Task: estimate the r2SCAN result for Mg at the Σ17 (530)[001] symmetric tilt grain boundary in bcc Mo (one solute atom per 0.87 nm²) (remark: not checked against measurements).
Answer: surface segregation energy from a substitutional site in bulk Mo, solute at its most stable site on either fracture surface (negative if bound) -2.20 eV